Calculated properties

DFT-r2SCAN gives Hf2CAs [R3m] a density of states at the Fermi energy including spin-orbit interaction of 0.47 per eV per atom.